Calculated properties

We ran r²SCAN+rVV10 on the reaction C4H12NOSi* + H2 → C4H13NOSi + H* at a full inhibitor layer of bis(dimethylamino)dimethylsilane (bound by SiMe2(NMe2)2 + H* → SiC4H12N* + C2H7N; 1.7 per nm²) on amorphous HfO2 with 6.7 OH per nm² (1.19 nm² cell) (remark: one patch of a glass that a learned potential made) and found that its q$_{Bader}$ of the reacting Hf atom at the transition state is 2.67 e and its q$_{Bader}$ of the reacting O atom at the transition state is -1.49 e.